crystal	symmetry	system	method	remark	result
SnGe4SSe4	R3m	-1% uniaxial strain along [0001]	DFT-r2SCAN	without LO-TO splitting	highest optical phonon frequency at Γ 255 cm-1
MgZn3S4	Pm	-	DFT-HSE06	-	ΔEf -1.1 eV per atom
ordered GaP0.5Sb0.5	C2/m, no. 12	-	DFT-HSE06	-	atomic volume 20 Å³/atom
ZrHf2N2	C2/m, no. 12	-	vdW-DF2	-	atomic volume 15 Å³/atom
ordered Mg0.5Zn0.5S	I-42d, no. 122	-	DFT-PBEsol	-	relative energy vs. the R3m polymorph -8.69 meV/atom
ordered Ta0.5Nb0.5As2	Cm, no. 8	-1.5% uniaxial strain along [001]	MACE-MPA-0 (machine-learned potential)	-	lowest zone-center optical phonon frequency (negative if imaginary) 118.7 cm-1
ordered Mg0.25Cd0.75Se0.25Te0.75	Amm2, no. 38	-	DFT-r2SCAN	-	effective mass of electrons 0.12 m₀
TaAu	Cmme	at 20 GPa	MACE-MPA-0 (machine-learned potential)	doubtful: it relaxed to a cell whose proportions differ from the given one's by over 8%	atomic volume 16 Å³/atom
Zn3LaAg2	P6/mmm, no. 191	-	DFT-r2SCAN	-	ΔEf -0.3 eV per atom
Au4HfSi	Cmmm, no. 65	-	PET-MAD-S 1.6 (machine-learned potential)	-	ΔEf -0.2 eV per atom
GaIn2Cu3Te6	Cm, no. 8	-	DFT-PBEsol	-	density 6.082 g/cm³; mean NN distance 2.595 Å; lattice parameter along the a axis 7.463 Å; lattice parameter b 12.98 Å; c-axis length 7.503 Å; conventional-cell β 109.4 °
V3Ti2C4	C2/m, no. 12	at 8 GPa	HISS	-	N(E) within ~0.2 eV of EF 0.274 states/eV per atom